Computed values

amorphous HfO2 surface with an OH density of 6.7 nm⁻², reaction C6H6O3P* + H* → PhPO3H2 at a full inhibitor layer of phenylphosphonic acid (bound by PhPO3H2 + OH* → PC6H5O3* + H* + H2O; 3.3 per nm²), A = 1.19 nm² per cell / rev-vdW-DF2//r2SCAN+rVV10 (remark: r2SCAN+rVV10 missed its lab check on layers' densities and losses; one patch of a glass that a learned potential made) / reaction energy (to the separated products) 3.76 eV
amorphous SiO2 surface with an OH density of 4.1 nm⁻², reaction [C6H5O3P]H* + HfCl4 → [C6H5O3P]HfCl3* + HCl at a full inhibitor layer of phenylphosphonic acid (bound by PhPO3H2 + OH* → PC6H6O3* + H2O; 3.4 per nm²), less one molecule per cell,, A = 1.45 nm² per cell / HSE06-D3(BJ)//r2SCAN+rVV10 (remark: not checked against measurements; one patch of a glass that a learned potential made; the slab has a lower form) / reaction energy (from the separated reactants to the separated products) -1.21 eV